Simulation summary

1. ordered Ba0.5Sr0.5O (R-3m, rhombohedral): a fit to the RPA's screening (on r2SCAN's bands) range-separation parameter μ 1.37 Å⁻¹
2. Ba3 Se1 Si3 Sn1 (Pnma, orthorhombic), (211) surface: r2SCAN+rVV10 ionisation energy 3.39 eV
3. Ge1 Nb1 O6 Y1 (P21/c, monoclinic): r2SCAN cell volume per atom 11.6 Å³/atom
4. Ag2 Cd1 Ge1 S4 (Pna21, orthorhombic): r2SCANh enthalpy of formation -0.48 eV per atom